Computed values

Formula & Case & Method & Remark & Result \\
\hline
amorphous mixed oxide of indium, gallium and zinc in the atomic proportions 5:1:6 & Zn atom (bonded to 5 O; to 6 O without the defect; 2.96 Å from the defect) at an O vacancy with one H 3.3 Å away (charge -1; as H on metal; the missing O was bonded to 2 In and 2 Zn; the metals nearest to the vacant site are In at 1.6 Å, Zn at 1.8 Å, Zn at 2.0 Å, Zn at 2.3 Å and Zn at 3.6 Å) & r²SCAN & such values missed their lab check; a learned potential made the glass; it may ionize in a larger cell; metals trap two of the electrons, and in HSE06 such forms are almost never as stable as charge +1 & ⁶⁷Zn quadrupole coupling constant (C_Q) 23.8 MHz; quadrupolar asymmetry parameter ηQ 0.43 \\
amorphous indium-zinc oxide (1:2 In:Zn) & Zn atom (bonded to 4 O at 1.87 to 2.09 Å), non-defective cell, melt-quench realization 4 & HSE06 on r2SCAN geometries & such values missed their lab check; a learned potential made the glass & ⁶⁷Zn quadrupole coupling constant (C_Q) -23.8 MHz \\